Relaxed structures from a DFT study of Si on Al's site next to a vacancy of O in LaAlO3 (R-3c)

They can include metastable forms and reference structures, such as a clean host or a free molecule. Learned potentials proposed many of the starting structures, and made any amorphous part.

A periodic cell (Al31La32O95Si, charge +3), relaxed in HSE06:
159
Lattice="0 0 -13.0697 0 -12.3752 4.3566 -10.7172 6.1876 4.3566" pbc="T T T"
O -1.419 -0.632 -11.979
Al -0.008 -6.187 -10.884
La -0.071 -0.021 -9.881
O -1.257 -7.099 -9.801
La -2.665 -4.64 -9.793
O -0.157 -4.639 -9.791
O -1.264 -2.193 -9.806
La -5.356 0.01 -9.797
O -2.82 -0.002 -9.794
Al -0.001 -12.371 -8.712
Al -5.357 -3.093 -8.712
O -1.274 0.673 -7.669
O -1.42 -8.637 -7.637
La -5.349 -6.191 -7.611
O -2.511 -6.172 -7.63
La -0.001 -6.184 -7.635
O -4.094 -3.996 -7.63
O -1.4 -3.682 -7.599
La -2.717 -1.56 -7.638
La -8.04 -1.526 -7.606
O -5.207 -1.544 -7.632
O -6.765 0.641 -7.625
O -9.46 0.913 -7.621
O -4.047 0.891 -7.614
O -7.869 3.098 -7.637
La -5.351 3.073 -7.64
O -9.451 5.298 -7.592
Al -0.042 -9.278 -6.549
Al -2.682 -4.635 -6.531
Al -5.352 -0.001 -6.53
Al -8.04 4.61 -6.546
Al -0.117 -0.095 -6.433
O -1.27 -10.173 -5.465
La -2.695 -7.727 -5.459
O -3.948 -5.562 -5.45
La -8.038 1.532 -5.452
O -5.505 1.559 -5.46
O -9.287 3.736 -5.454
O -3.945 -9.92 -5.446
O -0.135 -7.76 -5.437
O -5.537 -7.733 -5.426
O -9.296 -5.553 -5.441
O -6.63 -5.271 -5.433
O -1.263 -5.289 -5.443
La 0.001 -3.152 -5.421
O -8.211 -3.097 -5.439
La -5.354 -3.091 -5.443
O -2.856 -3.104 -5.433
O -6.621 -0.909 -5.437
O -1.282 -0.943 -5.416
O -9.307 -0.648 -5.422
O -3.937 -0.631 -5.444
Al -2.663 -10.821 -4.367
Al 0.001 -6.189 -4.356
Al -10.706 3.112 -4.361
Al -5.36 3.094 -4.359
Al -5.365 -6.182 -4.346
Al -8.034 -1.556 -4.343
Al -2.696 -1.558 -4.341
O -2.532 -9.286 -3.261
La -0.067 -9.184 -3.257
O -4.107 -7.1 -3.257
O -1.403 -6.854 -3.271
La -8.051 -4.639 -3.348
O -5.197 -4.638 -3.253
La -2.68 -4.641 -3.269
O -6.781 -2.479 -3.256
O -1.438 -2.475 -3.251
O -4.109 -2.17 -3.268
O -7.89 -0.013 -3.25
La -5.358 0.008 -3.271
O -2.518 -0.007 -3.259
O -9.452 2.206 -3.265
O -4.091 2.191 -3.279
O -6.763 2.431 -3.268
La -8.006 4.56 -3.262
O -10.49 4.753 -3.312
O -6.803 -6.779 -3.207
O -10.544 -4.635 -3.247
O -9.426 -2.229 -3.197
Al -2.68 -7.734 -2.177
Al -5.338 -3.078 -2.198
Al -0.006 -3.09 -2.181
Al -8.039 1.546 -2.176
Al -2.68 1.541 -2.185
O -0.046 -10.815 -1.233
La -2.71 -10.808 -1.076
O -3.943 -8.627 -1.081
O -6.631 -8.353 -1.085
O -1.255 -8.376 -1.095
La -5.291 -6.244 -1.117
O -2.829 -6.186 -1.094
La -0.005 -6.169 -1.069
O -6.645 -4.03 -1.069
O -1.254 -4.003 -1.071
O -3.951 -3.725 -1.092
O -5.535 -1.565 -1.086
La -8.047 -1.484 -1.106
La -2.681 -1.549 -1.096
O -0.153 -1.536 -1.09
O -9.31 0.645 -1.092
O -3.948 0.636 -1.09
O -6.638 0.895 -1.077
O -8.197 3.102 -1.094
La -5.355 3.083 -1.08
O -8.282 -6.093 -0.896
O -9.291 -3.881 -0.876
Si -7.883 -4.582 -0.107
Al -2.693 -4.637 -0.001
Al -5.367 -0.013 -0.004
O -1.405 -9.956 1.035
O -9.484 4.038 1.043
La -0.008 -12.369 1.144
O -5.234 -7.709 1.079
La -2.669 -7.744 1.098
O -1.446 -5.552 1.103
O -6.994 -5.509 1.077
O -4.171 -5.272 1.057
O -7.989 -3.295 1.079
La -5.305 -3.058 1.127
O -2.549 -3.096 1.094
La -0.008 -3.102 1.083
O -9.441 -0.923 1.081
O -4.103 -0.905 1.096
O -6.798 -0.709 1.07
O -10.555 1.544 1.088
O -5.222 1.534 1.091
La -8.029 1.552 1.098
La -2.706 1.555 1.073
O -6.788 3.733 1.09
Al -5.342 -6.198 2.202
Al -8.052 -1.523 2.206
Al -2.683 -1.547 2.178
Al -5.368 3.094 2.181
O -9.257 -6.742 3.147
O -2.831 -9.279 3.248
O -6.627 -2.206 3.236
O -1.252 -11.451 3.268
La -0.011 -9.268 3.255
O -6.607 -7.091 3.259
O -3.924 -6.818 3.257
O -5.517 -4.642 3.252
O -3.944 -2.451 3.268
O -9.285 -2.43 3.275
O -8.191 0.015 3.265
O -6.616 2.18 3.266
O -9.292 2.473 3.252
La -8.038 4.632 3.255
La -7.998 -4.604 3.361
Al -8.033 -7.721 4.338
Al -2.676 -7.727 4.349
Al -10.7 -3.087 4.34
Al -8.034 1.554 4.352
O -4.103 -8.369 5.443
O -7.882 -6.182 5.436
O -9.464 -4.012 5.44
O -6.783 -3.727 5.442
O -10.565 -1.548 5.451
Al -8.041 -4.639 6.536

A periodic cell (Al31La32O95Si, charge +2, net moment 1 μB), relaxed in HSE06:
159
Lattice="0 0 -13.0697 0 -12.3752 4.3566 -10.7172 6.1876 4.3566" pbc="T T T"
O -1.433 -0.603 -11.975
Al -0.003 -6.186 -10.888
Al -2.677 -1.544 -10.889
O -1.241 -7.127 -9.8
O -0.145 -4.659 -9.763
La -2.666 -4.644 -9.794
O -1.241 -2.205 -9.838
La -5.356 0.004 -9.798
O -2.821 -0.025 -9.759
La -0.032 -0.013 -9.826
O -6.6 2.153 -9.802
O -2.523 -6.155 -7.663
O -5.217 -1.521 -7.668
O -7.884 3.121 -7.661
O -1.439 -8.625 -7.59
La -5.357 -6.186 -7.616
La -0.002 -6.184 -7.631
O -4.119 -3.985 -7.594
O -1.428 -3.678 -7.611
La -2.707 -1.553 -7.631
La -8.04 -1.534 -7.612
O -6.793 0.657 -7.587
O -1.371 0.668 -7.601
O -4.094 0.932 -7.62
La -5.357 3.084 -7.633
O -9.465 5.315 -7.559
Al -0.022 -9.28 -6.542
Al -2.682 -4.641 -6.532
Al -0.082 -0.068 -6.462
Al -5.358 0 -6.532
Al -8.035 4.625 -6.544
O -3.917 -9.935 -5.482
O -6.607 -5.29 -5.473
O -1.241 -5.31 -5.482
O -9.285 -0.66 -5.465
O -3.919 -0.653 -5.483
O -1.229 -10.218 -5.444
O -5.525 -7.759 -5.4
O -0.127 -7.786 -5.401
La -2.681 -7.734 -5.448
O -9.28 -5.579 -5.44
O -3.929 -5.586 -5.446
O -8.197 -3.118 -5.411
La -5.353 -3.095 -5.447
O -2.841 -3.129 -5.401
La 0 -3.138 -5.428
O -1.257 -0.967 -5.424
O -6.602 -0.939 -5.437
La -8.039 1.538 -5.447
O -5.508 1.532 -5.417
O -9.269 3.728 -5.436
Al -2.671 -10.825 -4.359
Al -5.362 -6.185 -4.351
Al -10.713 3.105 -4.355
Al -10.716 -6.184 -4.347
Al -8.035 -1.551 -4.348
Al -2.689 -1.554 -4.347
O -2.525 -9.262 -3.299
La -0.02 -9.265 -3.258
O -1.429 -6.808 -3.271
O -10.549 -4.61 -3.282
La -8.046 -4.638 -3.326
O -5.211 -4.616 -3.287
La -2.679 -4.641 -3.268
O -4.122 -2.144 -3.268
O -7.892 0.018 -3.291
La -5.359 0.013 -3.271
O -2.527 0.024 -3.299
O -6.79 2.477 -3.268
La -8.032 4.607 -3.26
O -10.537 4.724 -3.318
O -4.119 -7.083 -3.228
O -6.807 -6.771 -3.232
O -6.8 -2.456 -3.219
O -1.449 -2.45 -3.218
O -9.455 -2.182 -3.225
O -9.475 2.215 -3.229
O -4.116 2.213 -3.235
Al -2.671 -7.739 -2.181
Al -5.343 -3.08 -2.192
Al -0.002 -3.094 -2.176
Al -2.681 1.545 -2.179
Al -8.039 1.55 -2.178
O -0.105 -10.853 -1.119
La -2.695 -10.817 -1.081
O -3.927 -8.661 -1.085
O -6.611 -8.366 -1.12
O -1.235 -8.395 -1.128
La -5.303 -6.23 -1.111
O -2.822 -6.213 -1.055
La -0.003 -6.184 -1.082
O -6.635 -4.063 -1.059
O -1.241 -4.032 -1.076
O -3.935 -3.749 -1.125
La -2.675 -1.55 -1.092
La -8.041 -1.504 -1.102
O -9.288 0.613 -1.086
O -3.928 0.605 -1.089
O -6.61 0.885 -1.119
O -8.192 3.077 -1.058
La -5.357 3.088 -1.083
O -9.227 -3.836 -1.006
O -5.521 -1.589 -1.049
O -0.144 -1.566 -1.048
O -8.22 -6.115 -0.94
Si -7.923 -4.597 -0.081
Al -5.364 -9.276 0
Al -2.685 -4.639 0.001
Al -10.715 -0.012 0.005
Al -5.363 -0.007 -0.003
O -5.232 -7.684 1.045
O -7.934 -3.204 1.013
La -0.007 -12.369 1.123
O -1.43 -9.905 1.066
La -2.673 -7.738 1.096
O -6.93 -5.482 1.082
O -1.454 -5.534 1.136
O -4.157 -5.245 1.071
La -5.316 -3.064 1.114
O -2.545 -3.068 1.057
La -0.006 -3.094 1.087
O -9.465 -0.918 1.12
O -4.119 -0.886 1.131
O -6.811 -0.653 1.073
O -10.562 1.564 1.058
La -8.033 1.554 1.095
O -5.222 1.563 1.057
La -2.696 1.552 1.081
O -6.799 3.752 1.118
O -9.489 4.048 1.066
Al -5.344 -6.191 2.19
Al -8.046 -1.533 2.194
Al -5.362 3.095 2.179
O -1.237 -11.475 3.239
O -6.609 -7.11 3.244
O -9.268 -6.8 3.175
O -3.916 -6.84 3.228
O -6.607 -2.218 3.201
O -9.274 2.447 3.225
O -2.829 -9.305 3.296
La -0.005 -9.277 3.26
O -5.519 -4.667 3.282
La -8.026 -4.632 3.307
O -9.27 -2.487 3.259
O -3.926 -2.485 3.268
O -8.188 -0.02 3.302
La -8.037 4.632 3.258
Al -8.039 -7.727 4.346
Al -10.709 -3.092 4.349
Al -2.679 -7.732 4.356
Al -5.363 -3.096 4.352
Al -8.038 1.55 4.356
O -4.119 -8.34 5.445
O -7.889 -6.163 5.406
O -6.801 -3.701 5.437
O -10.564 -1.523 5.41
O -9.477 0.942 5.447
O -9.481 -3.993 5.476
Al -8.04 -4.64 6.53

A periodic cell (Al31La32O95Si, charge +1), relaxed in HSE06:
159
Lattice="0 0 -13.0697 0 -12.3752 4.3566 -10.7172 6.1876 4.3566" pbc="T T T"
Al 0 -6.183 -10.891
Al -2.677 -1.541 -10.89
O -1.244 -7.123 -9.802
O -0.155 -4.652 -9.772
La -2.672 -4.642 -9.799
O -1.239 -2.189 -9.833
La -5.357 0.003 -9.802
O -2.838 -0.02 -9.763
Al -0.001 -12.369 -8.705
Al 0.001 -3.085 -8.714
O -2.521 -6.16 -7.653
O -5.201 -1.52 -7.663
O -7.881 3.116 -7.654
O -1.441 -8.63 -7.595
La -5.362 -6.183 -7.622
La -0.003 -6.181 -7.626
O -4.122 -3.993 -7.596
O -6.798 -3.688 -7.621
O -1.436 -3.684 -7.619
La -8.039 -1.538 -7.619
La -2.695 -1.545 -7.632
O -6.792 0.65 -7.595
O -1.383 0.665 -7.609
O -9.475 0.945 -7.621
O -4.095 0.942 -7.614
La -5.358 3.094 -7.628
O -9.471 5.304 -7.571
Al -0.015 -9.278 -6.542
Al -2.682 -4.637 -6.533
Al -5.358 0.003 -6.533
Al -0.042 -0.039 -6.496
Al -8.033 4.633 -6.543
O -1.234 -10.222 -5.452
O -3.92 -9.924 -5.475
O -6.602 -5.28 -5.473
O -1.24 -5.293 -5.479
O -9.283 -0.645 -5.467
O -3.922 -0.642 -5.474
O -5.524 -7.752 -5.415
O -0.146 -7.776 -5.406
La -2.678 -7.732 -5.442
O -3.926 -5.574 -5.434
O -8.206 -3.114 -5.411
La -5.358 -3.095 -5.449
O -2.844 -3.115 -5.412
La -0.001 -3.118 -5.435
O -6.601 -0.945 -5.442
O -1.252 -0.945 -5.439
La -8.039 1.547 -5.444
O -5.523 1.532 -5.417
O -9.271 3.727 -5.435
Al -2.672 -10.821 -4.361
Al -5.364 -6.187 -4.353
Al 0 -6.196 -4.352
Al -8.039 -1.547 -4.351
Al -2.686 -1.547 -4.352
O -2.511 -9.258 -3.301
O -6.805 -6.789 -3.261
O -1.443 -6.78 -3.268
O -10.546 -4.609 -3.29
La -8.043 -4.64 -3.29
O -5.225 -4.622 -3.266
La -2.687 -4.636 -3.266
O -4.122 -2.152 -3.263
O -7.878 0.023 -3.295
La -5.36 0.012 -3.27
O -2.521 0.022 -3.295
O -6.796 2.494 -3.267
O -10.549 4.694 -3.305
O -4.123 -7.09 -3.235
O -6.804 -2.458 -3.222
O -1.443 -2.45 -3.234
O -9.468 -2.16 -3.242
O -9.48 2.202 -3.235
O -4.12 2.201 -3.238
Al -2.673 -7.735 -2.182
Al -5.363 -3.083 -2.18
Al -0.004 -3.091 -2.178
Al -2.681 1.547 -2.181
Al -8.039 1.553 -2.179
La -2.684 -10.819 -1.088
O -0.115 -10.845 -1.109
O -3.921 -8.675 -1.089
O -6.603 -8.363 -1.122
O -1.235 -8.381 -1.124
La -10.715 -6.186 -1.079
La -5.344 -6.199 -1.096
O -2.843 -6.209 -1.056
La -0.004 -6.186 -1.089
O -1.256 -4.032 -1.092
O -9.241 -3.789 -1.066
O -3.958 -3.746 -1.105
O -5.534 -1.582 -1.052
O -0.16 -1.565 -1.052
La -8.043 -1.531 -1.093
La -2.678 -1.549 -1.087
O -9.285 0.607 -1.089
O -3.925 0.601 -1.09
O -6.604 0.901 -1.118
O -8.204 3.077 -1.057
La -5.36 3.093 -1.09
O -8.18 -6.142 -1.015
O -6.691 -4.061 -1.03
Al -5.365 -9.274 0
Si -8.043 -4.644 0.006
Al -2.686 -4.64 0.003
Al -5.364 -0.002 0
O -5.21 -7.69 1.048
O -7.899 -3.136 1.02
La -0.004 -12.367 1.11
O -1.434 -9.899 1.067
La -8.049 -7.724 1.094
La -2.677 -7.732 1.089
O -6.839 -5.491 1.074
O -1.442 -5.539 1.121
O -4.126 -5.242 1.094
La -10.705 -3.115 1.09
La -5.346 -3.083 1.102
O -2.524 -3.068 1.057
La -0.004 -3.087 1.089
O -9.473 -0.916 1.119
O -4.123 -0.898 1.124
O -6.808 -0.622 1.082
O -1.442 -0.596 1.087
O -10.552 1.568 1.059
La -8.038 1.555 1.09
O -5.206 1.566 1.06
La -2.688 1.552 1.085
O -6.796 3.747 1.11
O -9.482 4.048 1.081
Al -5.346 -6.185 2.185
Al -8.045 -1.533 2.187
O -1.237 -11.465 3.238
O -6.613 -7.115 3.24
O -9.278 -6.818 3.205
O -3.923 -6.833 3.239
O -6.604 -2.2 3.214
O -9.283 2.454 3.236
O -2.838 -9.3 3.291
La -0.002 -9.277 3.263
O -5.529 -4.663 3.287
La -8.046 -4.644 3.261
O -9.27 -2.486 3.262
O -3.922 -2.49 3.267
O -8.199 -0.016 3.299
O -6.603 2.157 3.265
La -8.037 4.637 3.261
Al -8.04 -7.729 4.35
Al -2.681 -7.731 4.357
Al -10.71 -3.088 4.35
Al -5.365 -3.095 4.352
Al -8.04 1.55 4.357
O -4.118 -8.338 5.444
O -7.879 -6.162 5.407
O -10.556 -1.524 5.415
O -9.482 -3.996 5.474
Al -5.359 -9.277 6.533
Al -8.04 -4.637 6.529
O -9.28 -5.585 7.624

A periodic cell (Al31La32O95Si, charge +3), relaxed in DD-r2SCAN (22.6% exact exchange):
159
Lattice="0 0 -13.0462 0 -12.3347 4.3487 -10.6821 6.1673 4.3487" pbc="T T T"
Al -0.004 -6.17 -10.866
La -0.065 -0.028 -9.863
O -1.272 -7.037 -9.783
La -2.653 -4.63 -9.777
O -0.107 -4.626 -9.777
O -3.95 -2.406 -9.783
O -1.278 -2.224 -9.787
La -5.336 0.009 -9.78
O -2.761 -0.003 -9.779
O -6.613 2.212 -9.785
Al -8.003 1.546 -8.703
O -1.239 0.71 -7.654
O -1.388 -8.571 -7.623
La -5.328 -6.175 -7.597
O -2.547 -6.156 -7.615
La 0 -6.166 -7.621
O -4.054 -3.947 -7.618
O -1.369 -3.711 -7.589
La -2.707 -1.561 -7.625
La -8.01 -1.526 -7.594
O -5.231 -1.543 -7.618
O -6.715 0.675 -7.612
O -4.006 0.845 -7.6
O -7.887 3.084 -7.622
La -5.332 3.063 -7.625
O -9.392 5.316 -7.582
Al -0.035 -9.249 -6.537
Al -8.01 -4.627 -6.522
Al -2.668 -4.622 -6.519
Al -5.331 -0.005 -6.519
Al -8.012 4.591 -6.535
Al -0.113 -0.09 -6.423
O -1.281 -10.103 -5.453
O -3.95 -9.931 -5.437
O -5.468 -7.71 -5.417
La -2.683 -7.704 -5.448
O -0.083 -7.734 -5.43
O -9.285 -5.497 -5.432
O -3.952 -5.503 -5.437
O -6.626 -5.297 -5.425
O -1.274 -5.311 -5.437
O -8.131 -3.09 -5.43
La -5.333 -3.084 -5.435
O -2.793 -3.094 -5.428
O -6.619 -0.869 -5.428
O -1.298 -0.896 -5.408
O -9.295 -0.689 -5.415
O -3.946 -0.675 -5.434
La -8.008 1.522 -5.443
O -5.437 1.551 -5.449
La -2.701 1.559 -5.423
O -9.276 3.759 -5.446
Al -2.649 -10.788 -4.36
Al -10.666 3.098 -4.356
Al -5.338 3.081 -4.351
Al -10.679 -6.167 -4.349
Al -5.344 -6.164 -4.338
Al -8.004 -1.553 -4.336
Al -2.683 -1.555 -4.335
O -2.564 -9.259 -3.256
La -0.061 -9.161 -3.253
O -4.067 -7.04 -3.252
O -1.377 -6.868 -3.267
La -8.021 -4.628 -3.34
La -2.668 -4.625 -3.263
O -4.066 -2.211 -3.264
La -5.335 0.001 -3.265
O -2.557 -0.01 -3.253
O -9.395 2.232 -3.259
O -4.052 2.221 -3.271
O -6.718 2.385 -3.264
La -7.971 4.535 -3.256
O -10.489 4.735 -3.306
O -6.755 -6.799 -3.203
O -10.552 -4.624 -3.242
O -5.227 -4.626 -3.246
O -6.732 -2.431 -3.249
O -1.404 -2.428 -3.249
O -9.371 -2.265 -3.197
O -7.907 -0.014 -3.247
La -0.002 0.002 -3.211
Al -2.668 -7.712 -2.174
Al -5.316 -3.071 -2.194
Al -0.002 -3.083 -2.178
Al -8.009 1.537 -2.173
Al -2.667 1.533 -2.181
O -3.949 -8.565 -1.08
O -6.627 -8.365 -1.084
O -1.271 -8.391 -1.093
La -5.272 -6.222 -1.113
O -2.775 -6.169 -1.091
La -0.001 -6.152 -1.071
O -6.645 -3.975 -1.062
O -1.272 -3.954 -1.072
O -3.959 -3.757 -1.09
O -5.462 -1.561 -1.087
La -8.016 -1.478 -1.106
La -2.667 -1.546 -1.094
O -0.101 -1.535 -1.09
O -9.296 0.679 -1.088
O -3.953 0.673 -1.086
O -6.634 0.85 -1.078
La -10.679 3.027 -1.066
O -8.12 3.088 -1.092
La -5.331 3.07 -1.078
O -8.21 -6.079 -0.897
O -9.276 -3.907 -0.888
Si -7.861 -4.565 -0.108
Al -2.681 -4.625 -0.002
Al -10.677 -0.003 0
Al -5.345 -0.016 -0.004
O -1.373 -9.967 1.034
O -9.426 3.981 1.039
O -5.257 -7.689 1.079
La -2.655 -7.72 1.094
O -6.949 -5.463 1.073
O -1.415 -5.497 1.099
O -4.132 -5.296 1.056
O -8.015 -3.293 1.075
O -2.581 -3.089 1.092
La -0.003 -3.097 1.079
La -5.281 -3.05 1.122
O -9.385 -0.886 1.079
O -4.064 -0.868 1.094
O -6.75 -0.754 1.065
O -1.388 -0.676 1.086
O -10.563 1.536 1.086
La -8.001 1.547 1.094
O -5.248 1.523 1.091
La -2.691 1.546 1.072
O -6.739 3.757 1.088
Al -5.322 -6.183 2.198
Al -8.022 -1.521 2.201
Al -2.67 -1.545 2.173
Al -5.347 3.08 2.177
O -9.242 -6.762 3.14
O -10.678 -4.618 3.126
O -2.77 -9.251 3.243
La -0.006 -9.242 3.25
O -5.453 -4.629 3.242
O -6.626 -2.24 3.232
O -9.281 2.422 3.246
La -8.007 4.614 3.25
O -1.267 -11.458 3.261
O -6.602 -7.031 3.257
O -3.931 -6.839 3.251
O -9.275 -2.386 3.269
O -8.11 0.012 3.257
La -7.968 -4.595 3.354
Al -8.001 -7.699 4.33
Al -2.663 -7.706 4.341
Al -10.662 -3.08 4.332
Al -5.336 -3.086 4.348
O -4.063 -8.386 5.432
O -7.9 -6.167 5.428
O -9.405 -3.961 5.431
O -6.733 -3.759 5.432
O -10.574 -1.547 5.44
O -9.403 0.866 5.435

A periodic cell (Al31La32O95Si, charge +2, net moment 1 μB), relaxed in DD-r2SCAN (22.6% exact exchange):
159
Lattice="0 0 -13.0462 0 -12.3347 4.3487 -10.6821 6.1673 4.3487" pbc="T T T"
O -1.405 -0.64 -11.953
Al -0.002 -6.166 -10.869
Al -2.667 -1.539 -10.869
O -1.258 -7.065 -9.782
La -2.658 -4.628 -9.778
O -1.259 -2.23 -9.815
La -5.339 0.006 -9.78
La -0.031 -0.013 -9.808
O -6.599 2.185 -9.784
O -0.103 -4.642 -9.749
O -2.769 -0.022 -9.745
O -5.24 -1.519 -7.65
O -1.41 -8.561 -7.579
La -5.338 -6.168 -7.603
La -0.002 -6.165 -7.617
O -2.556 -6.137 -7.645
O -4.081 -3.937 -7.584
O -1.4 -3.702 -7.598
La -2.698 -1.551 -7.617
La -8.012 -1.531 -7.6
O -6.746 0.69 -7.577
O -1.341 0.701 -7.59
O -4.056 0.89 -7.605
O -7.899 3.109 -7.644
La -5.338 3.074 -7.618
O -9.41 5.331 -7.551
Al -0.019 -9.248 -6.53
Al -2.672 -4.625 -6.521
Al -0.082 -0.063 -6.451
Al -5.34 0 -6.52
Al -8.01 4.61 -6.532
O -3.926 -9.938 -5.469
O -6.607 -5.309 -5.461
O -1.258 -5.325 -5.469
O -9.276 -0.693 -5.454
O -3.931 -0.687 -5.469
O -1.245 -10.147 -5.434
O -0.085 -7.756 -5.397
O -5.463 -7.731 -5.393
La -2.674 -7.707 -5.438
O -9.271 -5.523 -5.431
O -3.936 -5.529 -5.435
O -8.126 -3.106 -5.403
La -5.336 -3.084 -5.437
O -2.789 -3.115 -5.396
La 0 -3.124 -5.419
O -6.602 -0.898 -5.428
O -1.275 -0.922 -5.415
La -8.012 1.533 -5.438
O -5.447 1.529 -5.41
La -2.689 1.553 -5.427
O -9.261 3.752 -5.429
Al -2.66 -10.79 -4.351
Al -10.68 -6.164 -4.34
Al -5.344 -6.165 -4.343
Al -8.008 -1.546 -4.341
Al -2.68 -1.549 -4.339
Al -10.676 3.095 -4.348
O -2.559 -9.234 -3.29
La -0.021 -9.232 -3.253
O -1.401 -6.824 -3.264
O -10.555 -4.599 -3.272
La -8.017 -4.624 -3.318
O -5.237 -4.602 -3.278
La -2.668 -4.626 -3.262
O -4.085 -2.178 -3.262
O -7.907 0.017 -3.283
La -5.339 0.009 -3.265
O -2.561 0.022 -3.289
O -6.746 2.434 -3.262
La -8.002 4.587 -3.254
O -10.538 4.707 -3.308
O -4.082 -7.024 -3.226
O -6.763 -6.786 -3.226
O -6.754 -2.411 -3.215
O -1.419 -2.406 -3.217
O -9.402 -2.213 -3.222
O -9.42 2.242 -3.227
O -4.079 2.24 -3.231
Al -2.663 -7.713 -2.176
Al -5.326 -3.072 -2.187
Al -0.002 -3.083 -2.173
Al -8.012 1.545 -2.174
Al -2.671 1.54 -2.175
O -0.062 -10.817 -1.117
O -3.935 -8.596 -1.083
O -6.611 -8.372 -1.114
O -1.255 -8.403 -1.122
La -5.288 -6.205 -1.107
O -2.774 -6.191 -1.056
La -0.002 -6.162 -1.08
O -6.637 -4.009 -1.055
O -1.259 -3.982 -1.076
O -3.944 -3.772 -1.119
O -5.459 -1.58 -1.051
La -8.014 -1.495 -1.101
La -2.666 -1.543 -1.089
O -9.277 0.648 -1.085
O -3.936 0.642 -1.086
O -6.61 0.847 -1.115
O -8.122 3.069 -1.059
La -5.337 3.078 -1.081
O -9.218 -3.854 -1.006
O -0.101 -1.559 -1.05
O -8.153 -6.095 -0.943
Si -7.904 -4.58 -0.079
Al -5.345 -9.246 0.001
Al -2.676 -4.624 0.001
Al -10.679 -0.011 0.004
Al -5.344 -0.007 -0.002
O -5.255 -7.663 1.048
O -7.948 -3.194 1.012
La -0.005 -12.33 1.12
O -1.402 -9.912 1.065
La -2.662 -7.714 1.093
O -1.426 -5.481 1.13
O -6.884 -5.435 1.076
O -4.122 -5.265 1.07
La -5.297 -3.055 1.111
O -2.575 -3.06 1.058
La -0.004 -3.086 1.085
O -9.409 -0.879 1.114
O -4.081 -0.85 1.125
O -6.764 -0.689 1.072
La -8.006 1.548 1.092
La -2.684 1.546 1.081
O -10.568 1.556 1.059
O -5.245 1.555 1.059
O -6.753 3.775 1.114
O -9.435 3.997 1.063
Al -5.327 -6.172 2.186
Al -8.018 -1.528 2.19
Al -5.343 3.085 2.176
O -1.255 -11.473 3.236
O -6.607 -7.05 3.242
O -3.926 -6.852 3.225
O -9.257 -6.812 3.171
O -6.609 -2.245 3.201
O -9.266 2.404 3.222
O -2.776 -9.272 3.287
La -0.004 -9.246 3.255
La -8 -4.616 3.301
O -5.461 -4.649 3.272
O -9.262 -2.442 3.252
O -3.934 -2.438 3.262
O -8.118 -0.018 3.293
La -8.01 4.618 3.253
Al -8.011 -7.702 4.339
Al -2.669 -7.706 4.348
Al -10.674 -3.082 4.341
Al -5.345 -3.086 4.344
Al -8.01 1.545 4.348
O -4.082 -8.351 5.435
O -7.905 -6.145 5.4
O -6.755 -3.728 5.428
O -10.571 -1.52 5.403
O -9.423 0.9 5.436
O -9.425 -3.944 5.463
Al -8.013 -4.625 6.519
